Calculated properties

DFT (r2SCAN) gives YPS4 (I41/acd, no. 142) an electron density-of-states effective mass of 4.0 mₑ, an electron effective density of states (Nc) at 300 K of 2e+20 per cm³, an energy distance from the lowest conduction band to the next of 0.00 eV, a hole eff. mass of 1.6 mₑ, a mdh* of 2.5 mₑ and a VB effective density of states at 300 K of 9.7e+19 per cm³. r2SCAN+rVV10 gives Ba2PaScAs4 (P2/m) an electron density-of-states effective mass of 0.47 mₑ, an electron effective density of states (Nc) at 300 K of 8.1e+18 per cm³, an energy distance from the lowest conduction band to the next of 0.01 eV, a hole eff. mass of 0.39 mₑ, a mdh* of 0.49 mₑ and a VB effective density of states at 300 K of 8.5e+18 per cm³. r2SCAN+rVV10 predicts that Rb2Li2SeS (P4mm) has an electron density-of-states effective mass of 0.32 mₑ, an electron effective density of states (Nc) at 300 K of 4.5e+18 per cm³, an energy distance from the lowest conduction band to the next of 0.47 eV, a hole eff. mass of 1.4 mₑ, a mdh* of 2.9 mₑ and a VB effective density of states at 300 K of 1.3e+20 per cm³. DFT (r2SCAN) gives the scandium rhodium fluoride ScRhF6 (R-3, no. 148) an electron density-of-states effective mass of 11 mₑ, an electron effective density of states (Nc) at 300 K of 8.8e+20 per cm³, an energy distance from the lowest conduction band to the next of 0.00 eV, a hole eff. mass of 16 mₑ, a mdh* of 39 mₑ and a VB effective density of states at 300 K of 6.1e+21 per cm³. DFT (r2SCAN) gives the scandium niobium cobalt antimonide ScNbCo2Sb2 (Pmn21, no. 31) an electron density-of-states effective mass of 2.7 mₑ, an electron effective density of states (Nc) at 300 K of 1.1e+20 per cm³, an energy distance from the lowest conduction band to the next of 0.00 eV, a hole eff. mass of 1.2 mₑ, a mdh* of 2.3 mₑ and a VB effective density of states at 300 K of 8.9e+19 per cm³. r2SCAN+rVV10 gives CdIn4As4Se (R3m) an electron density-of-states effective mass of 0.021 mₑ, an electron effective density of states (Nc) at 300 K of 7.9e+16 per cm³, an energy distance from the lowest conduction band to the next of 0.89 eV, a hole eff. mass of 0.62 mₑ, a mdh* of 1.3 mₑ and a VB effective density of states at 300 K of 3.7e+19 per cm³. r2SCAN+rVV10 predicts that C11H12Cl3NO3 (P-1) has an electron density-of-states effective mass of 5.4 mₑ, an electron effective density of states (Nc) at 300 K of 3.1e+20 per cm³, an energy distance from the lowest conduction band to the next of 0.05 eV, a hole eff. mass of 12 mₑ, a mdh* of 7.1 mₑ and a VB effective density of states at 300 K of 4.7e+20 per cm³. r2SCAN+rVV10 gives the thallium lead zirconium selenide Tl2PbZrSe4 (C2/c, no. 15) an electron density-of-states effective mass of 0.36 mₑ, an electron effective density of states (Nc) at 300 K of 5.4e+18 per cm³, an energy distance from the lowest conduction band to the next of 0.29 eV, a hole eff. mass of 0.31 mₑ, a mdh* of 0.33 mₑ and a VB effective density of states at 300 K of 4.8e+18 per cm³.